{"formula": "MnCoFe6Pt2Ni6", "sg": "Cm", "xc": "DFT (PBEsol)", "density [g/cm³]": 10.74, "mean distance to the nearest neighbour [Å]": 2.483, "lattice constant a [Å]": 10.13, "lattice constant b [Å]": 5.055, "lattice constant c [Å]": 8.786, "β of the conventional cell [°]": 125.0}
{"formula": "monoclinic PbGeAs4Te8", "sg": "Cm", "xc": "r2SCAN+rVV10", "density [g/cm³]": 6.432, "mean distance to the nearest neighbour [Å]": 2.775, "lattice constant a [Å]": 27.87, "lattice constant b [Å]": 4.128, "lattice constant c [Å]": 7.202, "β of the conventional cell [°]": 94.37}
{"formula": "rhombohedral GaZn8Ca2Sr", "sg": "R-3m", "xc": "DFT (PBEsol)", "density [g/cm³]": 5.696, "mean distance to the nearest neighbour [Å]": 2.756, "lattice constant a [Å]": 5.462, "lattice constant c [Å]": 25.74, "mean distance from Zn to its 6 nearest neighbours [Å]": 2.670, "mean distance from Ga to its 6 nearest neighbours [Å]": 2.719}
{"formula": "Ga8S8TeSe3", "sg": "Pmm2", "xc": "HSE06 hybrid DFT", "density [g/cm³]": 3.846, "mean distance to the nearest neighbour [Å]": 2.315, "lattice constant a [Å]": 6.926, "lattice constant b [Å]": 7.015, "lattice constant c [Å]": 10.47, "mean distance from Te to its 2 nearest neighbours [Å]": 2.543}
{"formula": "orthorhombic Ga3Tl6Zr2Hf", "sg": "Fmmm", "xc": "DFT (PBEsol)", "density [g/cm³]": 11.72, "mean distance to the nearest neighbour [Å]": 2.931, "lattice constant a [Å]": 5.881, "lattice constant b [Å]": 9.841, "lattice constant c [Å]": 17.60, "mean distance from Zr to its 12 nearest neighbours [Å]": 3.126}
{"formula": "trigonal Fe2SrO6", "sg": "P-31m", "xc": "DFT (PBEsol)", "remark": "not the ground state", "density [g/cm³]": 4.436, "mean distance to the nearest neighbour [Å]": 1.911, "lattice constant a [Å]": 4.862, "lattice constant c [Å]": 5.399, "mean distance from Fe to its 6 nearest neighbours [Å]": 1.839}
{"formula": "orthorhombic GaAlAuRh2MnTi2", "sg": "I212121", "xc": "r2SCAN meta-GGA", "density [g/cm³]": 9.524, "mean distance to the nearest neighbour [Å]": 2.595, "lattice constant a [Å]": 5.992, "lattice constant b [Å]": 5.994, "lattice constant c [Å]": 12.62, "mean distance from Ga to its 13 nearest neighbours [Å]": 2.778}
{"formula": "La3Al2Ge4", "sg": "C2/m", "xc": "r2SCAN meta-GGA", "density [g/cm³]": 6.037, "mean distance to the nearest neighbour [Å]": 2.739, "lattice constant a [Å]": 11.73, "lattice constant b [Å]": 4.278, "lattice constant c [Å]": 8.980, "β of the conventional cell [°]": 111.7}
{"formula": "orthorhombic Ga3AlN2PSb", "sg": "Imm2", "xc": "r2SCAN meta-GGA", "density [g/cm³]": 5.107, "mean distance to the nearest neighbour [Å]": 2.122, "lattice constant a [Å]": 7.098, "lattice constant b [Å]": 7.311, "lattice constant c [Å]": 10.45, "mean distance from Ga to its 2 nearest neighbours [Å]": 2.077}
{"formula": "monoclinic ordered Sn0.5Si2.5N4", "sg": "Pm", "xc": "HSE06 hybrid DFT", "density [g/cm³]": 3.914, "mean distance to the nearest neighbour [Å]": 1.745, "lattice constant a [Å]": 7.714, "lattice constant b [Å]": 2.981, "lattice constant c [Å]": 7.843, "β of the conventional cell [°]": 119.2}
{"formula": "cubic Zn4Se5O3", "sg": "P-43m", "xc": "r2SCAN meta-GGA", "density [g/cm³]": 5.762, "mean distance to the nearest neighbour [Å]": 2.476, "lattice constant a [Å]": 5.877, "mean distance from O to its 4 nearest neighbours [Å]": 2.481, "mean distance from Se to its 4 nearest neighbours [Å]": 2.593}
{"formula": "monoclinic Ga2Al2HgSb4Te", "sg": "Pm", "xc": "r2SCAN meta-GGA", "density [g/cm³]": 5.527, "mean distance to the nearest neighbour [Å]": 2.667, "lattice constant a [Å]": 7.600, "lattice constant b [Å]": 4.407, "lattice constant c [Å]": 18.27, "β of the conventional cell [°]": 97.84}
{"formula": "orthorhombic V2Pb3BaO8", "sg": "Amm2", "xc": "r2SCAN meta-GGA", "density [g/cm³]": 8.273, "mean distance to the nearest neighbour [Å]": 2.099, "lattice constant a [Å]": 5.511, "lattice constant b [Å]": 5.487, "lattice constant c [Å]": 13.13, "mean distance from Ba to its 9 nearest neighbours [Å]": 2.778}
{"formula": "tetragonal ordered Rb0.5K0.5N3", "sg": "I422", "xc": "HSE06 hybrid DFT", "density [g/cm³]": 2.375, "mean distance to the nearest neighbour [Å]": 1.649, "lattice constant a [Å]": 6.273, "lattice constant c [Å]": 7.414, "mean distance from K to its 8 nearest neighbours [Å]": 3.073, "mean distance from Rb to its 8 nearest neighbours [Å]": 3.073}
{"formula": "tetragonal PdRbCsH4", "sg": "I-4m2", "xc": "HSE06 hybrid DFT", "density [g/cm³]": 3.297, "mean distance to the nearest neighbour [Å]": 2.065, "lattice constant a [Å]": 6.298, "lattice constant c [Å]": 8.349, "mean distance from Rb to its 8 nearest neighbours [Å]": 3.106, "mean distance from Cs to its 8 nearest neighbours [Å]": 3.106}
{"formula": "monoclinic Ga3AlCu2Pt8La2", "sg": "Pm", "xc": "r2SCAN meta-GGA", "density [g/cm³]": 13.11, "mean distance to the nearest neighbour [Å]": 2.624, "lattice constant a [Å]": 7.338, "lattice constant b [Å]": 4.257, "lattice constant c [Å]": 9.244, "β of the conventional cell [°]": 105.1}
{"formula": "trigonal Nb2TaKRb2O9", "sg": "P3m1", "xc": "DFT (PBEsol)", "density [g/cm³]": 6.085, "mean distance to the nearest neighbour [Å]": 2.086, "lattice constant a [Å]": 5.698, "lattice constant c [Å]": 6.995, "mean distance from Nb to its 3 nearest neighbours [Å]": 1.911, "mean distance from Ta to its 3 nearest neighbours [Å]": 1.911}
{"formula": "orthorhombic Ni2Sr2S5O", "sg": "Amm2", "xc": "r2SCAN meta-GGA", "density [g/cm³]": 4.170, "mean distance to the nearest neighbour [Å]": 2.298, "lattice constant a [Å]": 5.704, "lattice constant b [Å]": 5.772, "lattice constant c [Å]": 11.34, "mean distance from O to its 2 nearest neighbours [Å]": 1.883}
{"formula": "tetragonal PbMoO4", "sg": "I41md", "xc": "r2SCAN meta-GGA", "density [g/cm³]": 7.046, "mean distance to the nearest neighbour [Å]": 1.955, "lattice constant a [Å]": 7.006, "lattice constant c [Å]": 7.050, "mean distance from Pb to its 6 nearest neighbours [Å]": 2.460, "mean distance from Mo to its 6 nearest neighbours [Å]": 1.989, "expt.": "PbMoO4 (I41/a): density = 6.95 g/cm³ (X-ray density)"}
{"formula": "monoclinic Zn2CdMgSeS3", "sg": "Cm", "xc": "DFT (PBEsol)", "density [g/cm³]": 4.143, "mean distance to the nearest neighbour [Å]": 2.391, "lattice constant a [Å]": 26.27, "lattice constant b [Å]": 3.959, "lattice constant c [Å]": 6.851, "β of the conventional cell [°]": 95.00}
{"formula": "CoNi3B4", "sg": "Cm", "xc": "r2SCAN meta-GGA", "density [g/cm³]": 7.383, "mean distance to the nearest neighbour [Å]": 1.929, "lattice constant a [Å]": 5.810, "lattice constant b [Å]": 5.935, "lattice constant c [Å]": 3.910, "β of the conventional cell [°]": 111.8}
{"formula": "monoclinic Al3InP3Sb", "sg": "Pm", "xc": "r2SCAN meta-GGA", "density [g/cm³]": 3.582, "mean distance to the nearest neighbour [Å]": 2.427, "lattice constant a [Å]": 7.026, "lattice constant b [Å]": 4.068, "lattice constant c [Å]": 7.066, "β of the conventional cell [°]": 109.6}
{"formula": "orthorhombic Ba2Cs4Cl4IBr3", "sg": "Amm2", "xc": "HSE06 hybrid DFT", "density [g/cm³]": 3.253, "mean distance to the nearest neighbour [Å]": 3.227, "lattice constant a [Å]": 8.405, "lattice constant b [Å]": 8.411, "lattice constant c [Å]": 18.99, "mean distance from Ba to its 6 nearest neighbours [Å]": 3.060}
{"formula": "hexagonal ordered Sn0.5Si0.5", "sg": "P63/mmc", "xc": "r2SCAN meta-GGA", "density [g/cm³]": 4.500, "mean distance to the nearest neighbour [Å]": 2.473, "lattice constant a [Å]": 4.247, "lattice constant c [Å]": 13.87, "mean distance from Si to its 4 nearest neighbours [Å]": 2.538}